Calculated properties

| Crystal | Symmetry | Method | Remark | Result | expt. |
|---|---|---|---|---|---|
| RbGaS3 | P21/c | HSE | - | theoretical min. direct gap 3.55 eV | - |
| rhombohedral RbPrSe₂ | #166 | G0W0@r2SCAN | 4f levels left out | lowest direct r2SCAN+G0W0 bandgap 4.02 eV; Eg,dir − Eg (G0W0 on r2SCAN) 0.56 eV | - |
| GdAu4In | F-43m | GGA-PBE | - | V/N 21.0 Å³ per atom | - |
| tetragonal MgBeH₄ | #82 | r2SCANh | - | V/N 11.1 Å³ per atom | - |
| orthorhombic LiYSn | #62 | r²SCAN | - | bulk modulus B0 56 GPa | - |
| orthorhombic LaFeO₃ | - | HSE | - | theoretical min. direct gap 3.64 eV; mass density 6.65 g/cm³ | density 6.656 g/cm³ (orthorhombic perovskite, Pbnm setting, X-ray density) |
| trigonal ErYCl₆ | #147 | r²SCAN | 4f levels left out | theoretical energy gap 4.38 eV | - |
| cubic ScPd₂Sb(110) surface | #225 | r2SCAN+rVV10 | - | surface energy per unit area 1.23 J/m² | - |
| tetragonal K₄InBr₅ | #87 | HSEsol | - | theoretical energy gap 3.53 eV | - |
| cubic ScTiCu₂ | #225 | r²SCAN | - | bulk modulus B0 110 GPa | - |
| Cs2PdAs2 | Cmcm | an optimally tuned hybrid (PBE-based, with a spin-orbit correction) | - | theoretical difference between the minimum direct gap and the fundamental gap with the optimally tuned hybrid functional 0.39 eV | - |
| rhombohedral Ti₂Br | #166 | HSE06+D3 | - | mass density 5.37 g/cm³; signed distance to the hull of all other phases (positive above) 427 meV atom⁻¹ | - |
| pyrite-type NiSe₂ | #205 | r²SCAN | - | ΔHf -0.33 eV atom⁻¹ | formation enthalpy -26 kcal/mol, or -0.376 eV/atom (298 K) |
| Mo3Ir | Pm-3n | r²SCAN | - | theoretical energy gap 0.00 eV | band gap 0 eV (a metal, no gap) |
| Ba2ScUO6 | Fm-3m | r²SCAN | the magnetic order is undecided | magnetic moment per atom 0.10 Bohr magnetons per atom | - |
| tetragonal NaRh₆Zn₄Sn | #139 | r²SCAN | - | V/N 14.2 Å³ per atom | - |